Relaxed structures from a DFT study of the reaction O-H* + O-Sn(OMe)3* → (O)2Sn(OMe)2* + MeOH (later ligand exchange; following O-H* + Sn(OMe)4 → O-Sn(OMe)3* + MeOH; the grafted Sn is bonded to one O and one OH of the surface) on hydroxylated rutile SnO2(110), with 4.7 terminal OH and 4.7 bridging OH per nm²

They can include metastable forms and reference structures, such as a clean host or a free molecule. Learned potentials proposed many of the starting structures, and made any amorphous part.

A slab (C3H32O111Sn49), relaxed in r2SCAN+rVV10 with the first 90 atoms held:
195
Lattice="11.7086 0 0 4.0184 10.9974 0 0 0 32.5" pbc="T T F"
H 0.828 0.143 6.004
H 3.453 1.976 6.006
H 6.062 3.806 6
H 8.692 5.643 6.003
H 11.317 7.475 6.007
H 13.927 9.304 6.001
O 2.922 1.295 6.444
O 5.537 3.125 6.444
O 8.164 4.962 6.444
O 10.786 6.794 6.445
O 13.402 8.622 6.445
O 4.319 10.459 6.444
H 6.565 1.755 6.693
H 9.187 3.588 6.692
H 11.807 5.422 6.694
H 2.718 7.256 6.695
H 5.341 9.089 6.694
H 7.963 10.921 6.693
O 7.095 1.01 7.107
O 9.716 2.843 7.107
O 12.337 4.676 7.109
O 3.249 6.51 7.108
O 5.871 8.343 7.108
O 8.492 10.176 7.108
O 9.669 0.12 8.24
O 12.29 1.953 8.241
O 3.202 3.786 8.242
O 5.824 5.619 8.24
O 8.445 7.452 8.241
O 11.066 9.284 8.242
Sn 2.659 1.777 8.392
Sn 5.279 3.61 8.392
Sn 7.901 5.443 8.391
Sn 10.522 7.275 8.392
Sn 13.143 9.109 8.392
Sn 4.056 10.942 8.392
Sn 8.5 1.793 8.464
Sn 11.122 3.626 8.466
Sn 2.034 5.459 8.466
Sn 4.655 7.292 8.465
Sn 7.277 9.125 8.466
Sn 9.898 10.958 8.466
O 4.719 1.633 8.638
O 7.339 3.466 8.635
O 9.961 5.299 8.638
O 12.582 7.132 8.639
O 3.494 8.965 8.635
O 6.116 10.798 8.637
O 7.262 0.776 9.745
O 9.883 2.609 9.745
O 12.504 4.442 9.746
O 3.417 6.274 9.745
O 6.038 8.107 9.745
O 8.659 9.94 9.746
O 11.658 0.071 10.449
O 2.571 1.904 10.45
O 5.192 3.738 10.449
O 7.813 5.571 10.449
O 10.434 7.403 10.45
O 13.055 9.236 10.45
Sn 1.314 0.911 11.747
O 5.114 1.058 11.712
Sn 3.936 2.744 11.747
O 7.735 2.891 11.712
Sn 6.556 4.577 11.747
O 10.356 4.724 11.713
Sn 9.178 6.41 11.747
O 12.977 6.557 11.713
Sn 11.799 8.243 11.747
O 3.89 8.39 11.713
Sn 14.42 10.076 11.748
O 6.511 10.223 11.714
Sn 7.173 0.905 11.802
Sn 9.794 2.737 11.802
Sn 12.415 4.57 11.802
Sn 3.328 6.403 11.802
Sn 5.949 8.236 11.802
Sn 8.57 10.069 11.803
O 9.226 0.759 11.857
O 11.847 2.592 11.857
O 2.76 4.425 11.858
O 5.381 6.258 11.858
O 8.002 8.091 11.858
O 10.623 9.924 11.857
O 2.657 1.782 13.054
O 5.278 3.615 13.054
O 7.899 5.448 13.054
O 10.52 7.281 13.055
O 13.141 9.114 13.055
O 4.054 10.947 13.054
O 7.123 0.975 13.847
O 9.746 2.809 13.848
O 12.365 4.636 13.847
O 3.282 6.473 13.845
O 5.904 8.305 13.85
O 8.517 10.138 13.849
O 9.642 0.165 15.048
O 3.174 3.828 15.044
O 5.8 5.665 15.048
O 11.036 9.327 15.043
Sn 11.694 0.018 15.101
Sn 2.608 1.849 15.098
O 12.263 1.998 15.052
Sn 5.229 3.685 15.096
Sn 7.853 5.518 15.1
Sn 13.708 5.509 15.144
Sn 10.474 7.351 15.108
O 8.42 7.497 15.056
Sn 13.091 9.182 15.1
Sn 5.843 0.01 15.154
O 4.666 1.697 15.187
Sn 8.467 1.847 15.155
O 7.289 3.532 15.187
Sn 11.088 3.681 15.158
O 9.912 5.366 15.187
O 12.531 7.194 15.185
Sn 4.625 7.347 15.153
O 3.443 9.029 15.186
Sn 7.239 9.175 15.163
O 6.061 10.862 15.187
O 7.209 0.849 16.448
O 3.361 6.35 16.438
O 9.831 2.697 16.452
O 12.448 4.538 16.459
O 5.976 8.19 16.467
O 8.6 10.016 16.455
O 5.143 3.807 17.146
O 13.005 9.292 17.146
O 11.611 0.13 17.158
O 2.52 1.965 17.152
O 7.782 5.638 17.157
O 10.409 7.464 17.174
O 5.065 1.114 18.261
O 7.684 2.947 18.258
O 10.319 4.793 18.295
O 3.819 8.429 18.299
O 6.451 10.276 18.289
Sn 1.278 0.961 18.435
Sn 3.908 2.781 18.423
Sn 6.534 4.615 18.422
Sn 9.15 6.464 18.447
O 12.965 6.627 18.354
Sn 14.373 10.123 18.433
Sn 7.13 0.963 18.505
Sn 9.745 2.817 18.511
Sn 12.376 4.641 18.521
Sn 3.3 6.451 18.481
Sn 5.888 8.299 18.541
Sn 11.78 8.301 18.468
Sn 8.512 10.14 18.513
O 9.208 0.821 18.629
O 2.742 4.454 18.626
O 5.366 6.283 18.625
O 10.577 9.961 18.643
O 11.824 2.637 18.661
O 7.97 8.129 18.681
O 13.113 9.186 19.75
O 2.685 1.75 19.789
O 5.317 3.556 19.773
O 7.928 5.404 19.794
O 10.552 7.245 19.815
O 4.08 10.918 19.795
H 3.212 1.008 20.212
H 5.848 2.811 20.188
H 8.459 4.657 20.208
H 11.081 6.51 20.235
H 4.63 10.185 20.195
O 6.868 1.44 20.456
O 9.465 3.281 20.461
O 12.177 5.13 20.477
O 3.29 6.625 20.536
O 5.545 8.694 20.477
O 8.268 10.636 20.463
H 13.56 8.895 20.71
H 6.313 0.77 20.881
H 8.917 2.603 20.884
H 2.487 6.226 20.911
H 7.742 9.964 20.919
H 11.706 4.44 20.963
H 6.016 5.185 21.802
Sn 4.356 7.972 21.894
O 14.176 8.758 21.876
H 4.33 4.692 22.027
H 14.373 10.781 22.376
C 5.186 5.165 22.516
H 12.745 10.064 22.531
C 13.813 9.894 22.679
O 4.883 6.457 23.012
H 6.939 9.229 23.062
O 4.851 9.36 23.213
H 5.481 4.553 23.372
H 14.016 9.691 23.728
C 6.133 9.288 23.807
H 6.286 10.199 24.392
H 6.226 8.424 24.473

A slab (C3H32O111Sn49), relaxed in r2SCAN+rVV10 with the first 90 atoms held:
195
Lattice="11.7086 0 0 4.0184 10.9974 0 0 0 32.5" pbc="T T F"
H 0.828 0.143 6.004
H 3.453 1.976 6.006
H 6.062 3.806 6
H 8.692 5.643 6.003
H 11.317 7.475 6.007
H 13.927 9.304 6.001
O 2.922 1.295 6.444
O 5.537 3.125 6.444
O 8.164 4.962 6.444
O 10.786 6.794 6.445
O 13.402 8.622 6.445
O 4.319 10.459 6.444
H 6.565 1.755 6.693
H 9.187 3.588 6.692
H 11.807 5.422 6.694
H 2.718 7.256 6.695
H 5.341 9.089 6.694
H 7.963 10.921 6.693
O 7.095 1.01 7.107
O 9.716 2.843 7.107
O 12.337 4.676 7.109
O 3.249 6.51 7.108
O 5.871 8.343 7.108
O 8.492 10.176 7.108
O 9.669 0.12 8.24
O 12.29 1.953 8.241
O 3.202 3.786 8.242
O 5.824 5.619 8.24
O 8.445 7.452 8.241
O 11.066 9.284 8.242
Sn 2.659 1.777 8.392
Sn 5.279 3.61 8.392
Sn 7.901 5.443 8.391
Sn 10.522 7.275 8.392
Sn 13.143 9.109 8.392
Sn 4.056 10.942 8.392
Sn 8.5 1.793 8.464
Sn 11.122 3.626 8.466
Sn 2.034 5.459 8.466
Sn 4.655 7.292 8.465
Sn 7.277 9.125 8.466
Sn 9.898 10.958 8.466
O 4.719 1.633 8.638
O 7.339 3.466 8.635
O 9.961 5.299 8.638
O 12.582 7.132 8.639
O 3.494 8.965 8.635
O 6.116 10.798 8.637
O 7.262 0.776 9.745
O 9.883 2.609 9.745
O 12.504 4.442 9.746
O 3.417 6.274 9.745
O 6.038 8.107 9.745
O 8.659 9.94 9.746
O 11.658 0.071 10.449
O 2.571 1.904 10.45
O 5.192 3.738 10.449
O 7.813 5.571 10.449
O 10.434 7.403 10.45
O 13.055 9.236 10.45
Sn 1.314 0.911 11.747
O 5.114 1.058 11.712
Sn 3.936 2.744 11.747
O 7.735 2.891 11.712
Sn 6.556 4.577 11.747
O 10.356 4.724 11.713
Sn 9.178 6.41 11.747
O 12.977 6.557 11.713
Sn 11.799 8.243 11.747
O 3.89 8.39 11.713
Sn 14.42 10.076 11.748
O 6.511 10.223 11.714
Sn 7.173 0.905 11.802
Sn 9.794 2.737 11.802
Sn 12.415 4.57 11.802
Sn 3.328 6.403 11.802
Sn 5.949 8.236 11.802
Sn 8.57 10.069 11.803
O 9.226 0.759 11.857
O 11.847 2.592 11.857
O 2.76 4.425 11.858
O 5.381 6.258 11.858
O 8.002 8.091 11.858
O 10.623 9.924 11.857
O 2.657 1.782 13.054
O 5.278 3.615 13.054
O 7.899 5.448 13.054
O 10.52 7.281 13.055
O 13.141 9.114 13.055
O 4.054 10.947 13.054
O 7.122 0.975 13.847
O 9.747 2.807 13.847
O 12.365 4.635 13.847
O 3.281 6.473 13.844
O 5.904 8.307 13.847
O 8.519 10.139 13.849
O 3.176 3.83 15.043
O 5.799 5.664 15.047
O 11.039 9.328 15.045
Sn 11.694 0.017 15.1
O 9.641 0.161 15.05
Sn 2.608 1.85 15.097
O 12.263 1.998 15.054
Sn 5.23 3.684 15.098
Sn 7.853 5.517 15.1
Sn 13.706 5.508 15.143
Sn 4.625 7.345 15.147
Sn 10.474 7.352 15.108
O 8.419 7.497 15.057
Sn 13.091 9.18 15.106
Sn 5.845 0.011 15.156
O 4.667 1.698 15.187
Sn 8.466 1.844 15.152
O 7.288 3.531 15.187
Sn 11.088 3.681 15.162
O 9.912 5.366 15.184
O 12.532 7.194 15.185
O 3.442 9.027 15.188
Sn 7.241 9.178 15.162
O 6.062 10.863 15.185
O 9.828 2.686 16.446
O 3.358 6.354 16.435
O 7.21 0.85 16.452
O 12.453 4.536 16.461
O 5.97 8.195 16.459
O 8.605 10.017 16.454
O 11.612 0.122 17.155
O 2.526 1.972 17.15
O 5.142 3.806 17.152
O 7.777 5.638 17.153
O 10.413 7.47 17.171
O 13.008 9.285 17.163
O 10.305 4.785 18.248
O 5.068 1.116 18.272
O 7.682 2.95 18.268
O 3.817 8.43 18.335
O 6.458 10.28 18.265
Sn 1.282 0.96 18.425
Sn 3.909 2.783 18.43
Sn 6.533 4.621 18.427
Sn 9.153 6.46 18.437
O 12.962 6.623 18.354
Sn 14.376 10.128 18.439
Sn 7.13 0.966 18.513
Sn 9.743 2.816 18.501
Sn 12.366 4.639 18.527
Sn 3.294 6.453 18.472
Sn 5.898 8.303 18.526
Sn 11.778 8.292 18.483
Sn 8.518 10.138 18.512
O 9.208 0.821 18.636
O 11.82 2.628 18.64
O 5.372 6.292 18.599
O 2.737 4.455 18.653
O 7.977 8.129 18.665
O 10.585 9.96 18.654
O 2.687 1.742 19.788
O 5.302 3.585 19.789
O 7.929 5.413 19.794
O 10.555 7.224 19.812
O 13.118 9.19 19.775
O 4.093 10.917 19.79
H 3.214 0.995 20.204
H 5.829 2.851 20.218
H 8.457 4.669 20.21
H 11.08 6.467 20.221
H 4.639 10.172 20.177
O 6.877 1.444 20.464
O 9.491 3.291 20.455
O 12.031 5.061 20.466
O 3.283 6.614 20.519
O 5.609 8.737 20.465
O 8.254 10.618 20.462
H 13.589 8.894 20.665
H 11.445 4.387 20.841
H 6.335 0.769 20.897
H 8.96 2.61 20.893
H 3.354 5.736 20.925
H 7.714 9.941 20.896
Sn 4.475 7.849 21.829
O 14.405 8.816 21.859
O 4.921 6.02 22.419
H 13.236 10.411 22.376
H 14.981 10.747 22.447
C 14.212 9.998 22.645
H 6.611 10.246 22.888
H 6.903 5.785 23.006
H 7.189 8.573 23.034
C 5.89 5.776 23.427
O 5.136 8.867 23.399
C 6.478 9.306 23.439
H 14.225 9.755 23.708
H 5.698 4.783 23.841
H 5.84 6.508 24.238
H 6.75 9.488 24.483

A slab (C3H32O111Sn49), relaxed in r2SCAN+rVV10 with the first 90 atoms held:
195
Lattice="11.7086 0 0 4.0184 10.9974 0 0 0 32.5" pbc="T T F"
H 0.828 0.143 6.004
H 3.453 1.976 6.006
H 6.062 3.806 6
H 8.692 5.643 6.003
H 11.317 7.475 6.007
H 13.927 9.304 6.001
O 2.922 1.295 6.444
O 5.537 3.125 6.444
O 8.164 4.962 6.444
O 10.786 6.794 6.445
O 13.402 8.622 6.445
O 4.319 10.459 6.444
H 6.565 1.755 6.693
H 9.187 3.588 6.692
H 11.807 5.422 6.694
H 2.718 7.256 6.695
H 5.341 9.089 6.694
H 7.963 10.921 6.693
O 7.095 1.01 7.107
O 9.716 2.843 7.107
O 12.337 4.676 7.109
O 3.249 6.51 7.108
O 5.871 8.343 7.108
O 8.492 10.176 7.108
O 9.669 0.12 8.24
O 12.29 1.953 8.241
O 3.202 3.786 8.242
O 5.824 5.619 8.24
O 8.445 7.452 8.241
O 11.066 9.284 8.242
Sn 2.659 1.777 8.392
Sn 5.279 3.61 8.392
Sn 7.901 5.443 8.391
Sn 10.522 7.275 8.392
Sn 13.143 9.109 8.392
Sn 4.056 10.942 8.392
Sn 8.5 1.793 8.464
Sn 11.122 3.626 8.466
Sn 2.034 5.459 8.466
Sn 4.655 7.292 8.465
Sn 7.277 9.125 8.466
Sn 9.898 10.958 8.466
O 4.719 1.633 8.638
O 7.339 3.466 8.635
O 9.961 5.299 8.638
O 12.582 7.132 8.639
O 3.494 8.965 8.635
O 6.116 10.798 8.637
O 7.262 0.776 9.745
O 9.883 2.609 9.745
O 12.504 4.442 9.746
O 3.417 6.274 9.745
O 6.038 8.107 9.745
O 8.659 9.94 9.746
O 11.658 0.071 10.449
O 2.571 1.904 10.45
O 5.192 3.738 10.449
O 7.813 5.571 10.449
O 10.434 7.403 10.45
O 13.055 9.236 10.45
Sn 1.314 0.911 11.747
O 5.114 1.058 11.712
Sn 3.936 2.744 11.747
O 7.735 2.891 11.712
Sn 6.556 4.577 11.747
O 10.356 4.724 11.713
Sn 9.178 6.41 11.747
O 12.977 6.557 11.713
Sn 11.799 8.243 11.747
O 3.89 8.39 11.713
Sn 14.42 10.076 11.748
O 6.511 10.223 11.714
Sn 7.173 0.905 11.802
Sn 9.794 2.737 11.802
Sn 12.415 4.57 11.802
Sn 3.328 6.403 11.802
Sn 5.949 8.236 11.802
Sn 8.57 10.069 11.803
O 9.226 0.759 11.857
O 11.847 2.592 11.857
O 2.76 4.425 11.858
O 5.381 6.258 11.858
O 8.002 8.091 11.858
O 10.623 9.924 11.857
O 2.657 1.782 13.054
O 5.278 3.615 13.054
O 7.899 5.448 13.054
O 10.52 7.281 13.055
O 13.141 9.114 13.055
O 4.054 10.947 13.054
O 7.122 0.973 13.85
O 9.745 2.807 13.849
O 12.367 4.64 13.849
O 3.277 6.468 13.846
O 5.902 8.307 13.843
O 8.526 10.139 13.848
O 9.639 0.163 15.045
O 5.795 5.66 15.043
O 8.421 7.497 15.048
Sn 11.693 0.017 15.101
Sn 2.607 1.851 15.1
O 12.263 1.997 15.05
Sn 5.229 3.681 15.099
O 3.175 3.832 15.051
Sn 7.85 5.517 15.098
Sn 4.619 7.341 15.139
Sn 10.474 7.35 15.1
Sn 7.247 9.18 15.149
Sn 13.095 9.184 15.108
O 11.042 9.33 15.055
Sn 5.844 0.012 15.163
O 4.665 1.697 15.187
Sn 8.464 1.843 15.157
O 7.288 3.53 15.188
Sn 11.088 3.679 15.157
O 9.91 5.365 15.189
Sn 13.709 5.513 15.158
O 12.533 7.199 15.188
O 3.444 9.027 15.186
O 6.064 10.862 15.185
O 5.982 8.18 16.43
O 7.203 0.853 16.459
O 9.831 2.681 16.451
O 12.451 4.529 16.454
O 3.36 6.37 16.456
O 8.599 10.021 16.461
O 7.767 5.636 17.149
O 11.605 0.129 17.152
O 2.525 1.968 17.156
O 5.144 3.797 17.153
O 10.404 7.469 17.156
O 13.028 9.297 17.174
O 5.053 1.109 18.288
O 7.687 2.948 18.267
O 10.305 4.78 18.264
O 12.941 6.626 18.297
O 3.873 8.46 18.345
O 6.438 10.264 18.274
Sn 1.272 0.96 18.43
Sn 3.901 2.793 18.437
Sn 6.53 4.615 18.427
Sn 9.156 6.449 18.424
Sn 11.77 8.296 18.447
Sn 7.114 0.974 18.521
Sn 9.751 2.796 18.508
Sn 12.366 4.649 18.513
Sn 3.289 6.472 18.518
Sn 5.919 8.287 18.467
Sn 8.507 10.13 18.532
Sn 14.399 10.132 18.468
O 9.181 0.795 18.647
O 11.829 2.653 18.63
O 5.363 6.288 18.623
O 7.985 8.116 18.614
O 2.738 4.469 18.661
O 10.589 9.961 18.681
O 0.01 0.026 19.757
O 2.687 1.746 19.791
O 5.308 3.583 19.792
O 7.937 5.402 19.785
O 10.547 7.24 19.794
O 13.175 9.076 19.816
H 3.228 1 20.186
H 5.836 2.84 20.214
H 8.467 4.658 20.2
H 11.074 6.497 20.215
H 13.704 8.341 20.235
O 6.869 1.48 20.467
O 9.492 3.27 20.46
O 12.094 5.114 20.463
O 3.095 6.957 20.477
O 5.89 8.477 20.508
O 8.146 10.518 20.46
H 4.483 10.747 20.681
H 6.356 0.815 20.949
H 8.93 2.604 20.882
H 11.55 4.435 20.888
H 5.117 8.025 20.885
H 2.616 6.267 20.956
H 6.957 6.447 21.848
Sn 7.033 9.742 21.896
O 5.199 10.65 21.877
H 11.758 1.322 22.242
C 0.92 0.819 22.669
H 1.771 1.501 22.668
C 6.741 6.889 22.824
H 5.652 6.935 22.955
O 7.356 8.153 22.996
O 3.832 0.012 23.174
H 7.141 6.232 23.6
H 0.693 0.533 23.698
C 7.766 10.816 24.573
H 8.144 9.836 24.879
H 6.737 10.915 24.946
H 4.351 0.592 25.053

A slab (C3H32O111Sn49), relaxed in r2SCAN+rVV10 with the first 90 atoms held:
195
Lattice="11.7086 0 0 4.0184 10.9974 0 0 0 32.5" pbc="T T F"
H 0.828 0.143 6.003
H 3.453 1.976 6.006
H 6.062 3.806 6
H 8.692 5.643 6.003
H 11.317 7.475 6.007
H 13.927 9.304 6.001
O 2.922 1.295 6.444
O 5.537 3.125 6.444
O 8.164 4.962 6.444
O 10.786 6.794 6.445
O 13.402 8.622 6.445
O 4.319 10.459 6.444
H 6.565 1.755 6.693
H 9.187 3.588 6.692
H 11.807 5.422 6.694
H 2.718 7.256 6.695
H 5.341 9.089 6.694
H 7.963 10.921 6.693
O 7.095 1.01 7.107
O 9.716 2.843 7.107
O 12.337 4.676 7.109
O 3.249 6.51 7.108
O 5.871 8.343 7.108
O 8.492 10.176 7.108
O 9.669 0.12 8.24
O 12.29 1.953 8.241
O 3.202 3.786 8.242
O 5.824 5.618 8.24
O 8.445 7.452 8.241
O 11.066 9.284 8.242
Sn 2.659 1.777 8.392
Sn 5.279 3.61 8.392
Sn 7.901 5.443 8.391
Sn 10.522 7.275 8.392
Sn 13.143 9.109 8.392
Sn 4.056 10.942 8.392
Sn 8.5 1.793 8.464
Sn 11.122 3.626 8.466
Sn 2.034 5.459 8.466
Sn 4.655 7.292 8.465
Sn 7.277 9.125 8.466
Sn 9.898 10.958 8.466
O 4.719 1.633 8.638
O 7.339 3.466 8.635
O 9.961 5.299 8.638
O 12.582 7.132 8.638
O 3.494 8.965 8.635
O 6.116 10.798 8.637
O 7.262 0.776 9.745
O 9.883 2.609 9.745
O 12.504 4.442 9.746
O 3.417 6.274 9.746
O 6.038 8.107 9.745
O 8.659 9.94 9.746
O 11.658 0.071 10.449
O 5.192 3.738 10.449
O 7.813 5.57 10.449
O 2.571 1.904 10.45
O 10.434 7.403 10.45
O 13.056 9.236 10.45
Sn 1.314 0.911 11.747
O 5.114 1.058 11.712
Sn 3.936 2.744 11.747
O 7.735 2.891 11.712
Sn 6.556 4.577 11.747
O 10.356 4.724 11.713
Sn 9.178 6.41 11.747
O 12.977 6.557 11.713
Sn 11.799 8.243 11.747
O 3.89 8.39 11.713
Sn 14.42 10.076 11.748
O 6.511 10.223 11.714
Sn 7.173 0.904 11.802
Sn 9.794 2.737 11.802
Sn 12.415 4.57 11.802
Sn 3.328 6.403 11.802
Sn 5.949 8.236 11.802
Sn 8.57 10.069 11.802
O 9.226 0.759 11.857
O 11.847 2.592 11.857
O 2.76 4.425 11.858
O 5.381 6.258 11.858
O 8.002 8.091 11.858
O 10.623 9.924 11.857
O 2.657 1.782 13.054
O 5.278 3.615 13.054
O 7.899 5.448 13.054
O 10.52 7.28 13.054
O 13.141 9.114 13.054
O 4.054 10.947 13.054
O 7.123 0.971 13.844
O 9.75 2.806 13.846
O 12.37 4.631 13.848
O 3.29 6.459 13.845
O 5.915 8.293 13.85
O 8.526 10.124 13.848
Sn 11.698 0.011 15.1
O 9.642 0.158 15.052
Sn 2.605 1.843 15.106
Sn 8.469 1.84 15.149
O 12.263 1.997 15.059
Sn 5.231 3.673 15.095
O 3.174 3.827 15.066
Sn 7.859 5.512 15.095
Sn 13.708 5.509 15.142
O 5.799 5.657 15.064
Sn 4.63 7.34 15.144
Sn 10.48 7.349 15.104
O 8.422 7.496 15.073
Sn 13.102 9.178 15.111
O 11.048 9.326 15.067
Sn 5.844 0.007 15.15
O 4.663 1.691 15.177
O 7.289 3.527 15.18
Sn 11.093 3.68 15.163
O 9.917 5.365 15.171
O 12.538 7.194 15.176
O 3.448 9.018 15.168
Sn 7.24 9.175 15.166
O 6.066 10.858 15.164
O 7.201 0.855 16.441
O 9.828 2.692 16.441
O 3.337 6.391 16.446
O 12.449 4.563 16.466
O 5.942 8.217 16.47
O 8.595 10.029 16.451
O 11.639 0.068 17.141
O 5.144 3.765 17.146
O 7.804 5.615 17.14
O 2.517 1.922 17.167
O 10.457 7.434 17.166
O 13.075 9.25 17.179
O 5.069 1.104 18.28
O 7.688 2.941 18.267
O 10.312 4.778 18.261
O 6.46 10.247 18.326
Sn 3.899 2.754 18.422
Sn 6.546 4.597 18.394
Sn 9.169 6.447 18.427
Sn 1.259 0.924 18.475
Sn 7.128 0.959 18.501
Sn 9.758 2.8 18.496
Sn 12.371 4.634 18.535
O 5.386 6.255 18.488
Sn 3.327 6.409 18.482
O 13.002 6.624 18.462
Sn 5.934 8.269 18.544
Sn 11.792 8.295 18.467
Sn 8.523 10.126 18.511
Sn 14.401 10.153 18.484
O 9.185 0.822 18.587
O 11.832 2.642 18.607
O 2.741 4.431 18.64
O 8.017 8.114 18.594
O 3.828 8.401 18.592
O 10.588 9.953 18.616
O 11.704 0.013 19.766
O 2.697 1.73 19.811
O 5.294 3.595 19.791
O 7.926 5.401 19.779
O 10.565 7.226 19.809
O 13.048 9.262 19.787
H 3.223 0.984 20.221
H 5.823 2.854 20.209
H 8.453 4.659 20.193
H 11.079 6.467 20.218
O 6.87 1.443 20.455
O 9.494 3.262 20.455
O 12.02 5.018 20.485
O 5.942 8.313 20.534
O 8.285 10.574 20.473
O 3.543 6.398 20.577
H 13.422 8.913 20.68
H 11.408 4.347 20.825
H 6.33 0.764 20.885
H 8.937 2.586 20.868
H 3.874 5.537 20.87
H 7.732 9.892 20.883
H 4.369 10.62 21.006
Sn 4.339 8.092 21.6
O 14.109 8.513 21.927
H 13.118 6.66 21.95
O 4.566 10.191 21.983
H 10.491 0.13 22.586
C 13.292 7.53 22.586
H 6.726 6.536 22.734
H 12.339 8.011 22.815
C 15.503 10.893 22.97
H 0.306 0.814 23.226
O 4.829 7.25 23.291
H 13.762 7.211 23.519
C 6.216 7.047 23.557
H 6.733 7.994 23.743
H 15.408 10.265 23.854
H 6.288 6.429 24.454

A slab (C3H32O111Sn49), relaxed in r2SCAN+rVV10 with the first 90 atoms held:
195
Lattice="11.7086 0 0 4.0184 10.9974 0 0 0 32.5" pbc="T T F"
H 0.828 0.143 6.004
H 3.453 1.976 6.006
H 6.062 3.806 6
H 8.692 5.643 6.003
H 11.317 7.475 6.007
H 13.927 9.304 6.001
O 2.922 1.295 6.444
O 5.537 3.125 6.444
O 8.164 4.962 6.444
O 10.786 6.794 6.445
O 13.402 8.622 6.445
O 4.319 10.459 6.444
H 6.565 1.755 6.693
H 9.187 3.588 6.692
H 11.807 5.422 6.694
H 2.718 7.256 6.695
H 5.341 9.089 6.694
H 7.963 10.921 6.693
O 7.095 1.01 7.107
O 9.716 2.843 7.107
O 12.337 4.676 7.109
O 3.249 6.51 7.108
O 5.871 8.343 7.108
O 8.492 10.176 7.108
O 9.669 0.12 8.24
O 12.29 1.953 8.241
O 3.202 3.786 8.242
O 5.824 5.619 8.24
O 8.445 7.452 8.241
O 11.066 9.284 8.242
Sn 2.659 1.777 8.392
Sn 5.279 3.61 8.392
Sn 7.901 5.443 8.391
Sn 10.522 7.275 8.392
Sn 13.143 9.109 8.392
Sn 4.056 10.942 8.392
Sn 8.5 1.793 8.464
Sn 11.122 3.626 8.466
Sn 2.034 5.459 8.466
Sn 4.655 7.292 8.465
Sn 7.277 9.125 8.466
Sn 9.898 10.958 8.466
O 4.719 1.633 8.638
O 7.339 3.466 8.635
O 9.961 5.299 8.638
O 12.582 7.132 8.639
O 3.494 8.965 8.635
O 6.116 10.798 8.637
O 7.262 0.776 9.745
O 9.883 2.609 9.745
O 12.504 4.442 9.746
O 3.417 6.274 9.745
O 6.038 8.107 9.745
O 8.659 9.94 9.746
O 11.658 0.071 10.449
O 2.571 1.904 10.45
O 5.192 3.738 10.449
O 7.813 5.571 10.449
O 10.434 7.403 10.45
O 13.055 9.236 10.45
Sn 1.314 0.911 11.747
O 5.114 1.058 11.712
Sn 3.936 2.744 11.747
O 7.735 2.891 11.712
Sn 6.556 4.577 11.747
O 10.356 4.724 11.713
Sn 9.178 6.41 11.747
O 12.977 6.557 11.713
Sn 11.799 8.243 11.747
O 3.89 8.39 11.713
Sn 14.42 10.076 11.748
O 6.511 10.223 11.714
Sn 7.173 0.905 11.802
Sn 9.794 2.737 11.802
Sn 12.415 4.57 11.802
Sn 3.328 6.403 11.802
Sn 5.949 8.236 11.802
Sn 8.57 10.069 11.803
O 9.226 0.759 11.857
O 11.847 2.592 11.857
O 2.76 4.425 11.858
O 5.381 6.258 11.858
O 8.002 8.091 11.858
O 10.623 9.924 11.857
O 2.657 1.782 13.054
O 5.278 3.615 13.054
O 7.899 5.448 13.054
O 10.52 7.281 13.055
O 13.141 9.114 13.055
O 4.054 10.947 13.054
O 7.122 0.975 13.847
O 9.747 2.808 13.847
O 12.365 4.634 13.847
O 3.281 6.473 13.844
O 5.905 8.306 13.848
O 8.519 10.138 13.849
O 3.176 3.829 15.043
O 5.799 5.663 15.048
O 11.039 9.328 15.044
Sn 11.694 0.017 15.099
O 9.641 0.161 15.05
Sn 2.608 1.85 15.097
O 12.263 1.998 15.054
Sn 5.23 3.684 15.098
Sn 7.854 5.517 15.1
Sn 13.706 5.508 15.143
Sn 4.626 7.345 15.147
Sn 10.474 7.352 15.108
O 8.42 7.497 15.057
Sn 13.091 9.18 15.106
Sn 5.845 0.011 15.156
O 4.667 1.697 15.186
Sn 8.466 1.844 15.152
O 7.288 3.531 15.187
Sn 11.088 3.681 15.161
O 9.912 5.366 15.184
O 12.532 7.193 15.184
O 3.443 9.026 15.188
Sn 7.24 9.178 15.161
O 6.062 10.863 15.185
O 9.829 2.687 16.446
O 3.359 6.353 16.436
O 7.21 0.85 16.451
O 12.453 4.535 16.461
O 5.971 8.195 16.459
O 8.605 10.017 16.454
O 11.613 0.122 17.155
O 2.526 1.971 17.15
O 5.142 3.806 17.152
O 7.778 5.638 17.153
O 10.413 7.469 17.171
O 13.008 9.284 17.162
O 10.306 4.785 18.248
O 5.068 1.116 18.27
O 7.682 2.949 18.267
O 3.818 8.43 18.334
O 6.458 10.279 18.266
Sn 1.282 0.96 18.425
Sn 3.909 2.783 18.43
Sn 6.534 4.62 18.426
Sn 9.154 6.46 18.437
O 12.963 6.623 18.353
Sn 14.376 10.127 18.437
Sn 7.13 0.965 18.512
Sn 9.744 2.816 18.5
Sn 12.367 4.639 18.527
Sn 3.295 6.452 18.473
Sn 5.898 8.302 18.528
Sn 11.779 8.292 18.482
Sn 8.518 10.138 18.511
O 9.208 0.82 18.634
O 11.821 2.628 18.639
O 5.372 6.291 18.598
O 2.738 4.455 18.654
O 7.977 8.128 18.665
O 10.585 9.959 18.652
O 2.687 1.741 19.788
O 5.304 3.584 19.789
O 7.929 5.412 19.793
O 10.555 7.224 19.812
O 13.117 9.191 19.772
O 4.093 10.917 19.79
H 3.214 0.995 20.204
H 5.83 2.85 20.217
H 8.457 4.669 20.21
H 11.081 6.467 20.222
H 4.64 10.174 20.177
O 6.878 1.441 20.463
O 9.491 3.291 20.454
O 12.033 5.061 20.466
O 3.286 6.621 20.52
O 5.609 8.734 20.466
O 8.255 10.618 20.462
H 13.588 8.898 20.667
H 11.447 4.387 20.842
H 6.335 0.767 20.895
H 8.962 2.61 20.893
H 3.334 5.745 20.934
H 7.715 9.942 20.896
Sn 4.468 7.864 21.834
O 14.395 8.826 21.857
H 13.226 10.426 22.354
H 14.971 10.756 22.447
O 4.895 6.042 22.459
C 14.196 10.011 22.637
H 6.623 10.269 22.902
H 7.176 8.585 23.023
H 6.861 5.81 23.1
O 5.126 8.906 23.389
C 6.475 9.323 23.439
C 5.838 5.812 23.495
H 14.194 9.771 23.7
H 5.631 4.828 23.921
H 5.771 6.558 24.291
H 6.749 9.484 24.486
